Simulation summary

Formula & Symmetry & Method & Total magnetic moment per atom [μB per atom] \\
\hline
Hf2TiPt2AuZn3 & Cmcm & PBEsol & 0.00 \\
SnTi6Pb2Sr3O18 & P3m1 & r2SCAN & 0.00 \\
InTlF6 & R-3 & r2SCAN & 0.00 \\
Ca2MgC3O9 & C2 & r2SCAN & 0.00 \\
Lu2BaO4 & Cmcm & r2SCAN & 0.00 \\
zinc selenite (ZnSeO3) & Pnma & r2SCAN+D4 & 0.00 \\
AuRbO2 & Pmmm & r2SCAN & 0.00 \\
Mo2BiNaO6 & Fm-3m & r2SCAN & 0.00 \\